[LDA] InAl2C in P63/mmc, Pb substituting for In, 1 in 8 (remark: doubtful: it includes the strain energy of another functional's geometry): substitution energy = 0.3 eV